Calculated properties

Au3Cr (Pm-3m, no. 221) was studied in rVV10, where its bulk modulus equals 124 GPa. AgCaH6Rh (F-43m, no. 216) was studied in PBEsol+DMFT, where its largest lasting moment of a d shell in the paramagnet equals 0.000 μB and its largest instantaneous moment of a d shell equals 1.063 μB.